DFT results

formula  symmetry  functional  E_form [eV atom⁻¹]
Ca3Ag6Ga5  Pmmn  r2SCAN  -0.3
La6In5Sn  Cmmm  r2SCAN  -0.7
C3H7N3O5  C2/c  r2SCAN+rVV10  -0.8
Li3Ce2NpS6  C2/m  r2SCAN  -2.0
Zr2Ti2In3  Cmmm  r2SCAN  -0.3
Ca3Au2Zn  P4/mmm  r2SCAN  -0.6
Ca2ZrMoO6  P-1  r2SCAN+U  -3.1
NpZrS4  C2/m  r2SCAN+rVV10  -1.7
HfTiMoNi  F-43m  r2SCAN  -0.2
La2Cu3Si  Fmmm  r2SCAN  -0.4
Cs2PuBr4  I4/mmm  r2SCAN+U  -2.0
CsZnPuTe3  Cmcm  r2SCAN+rVV10  -1.2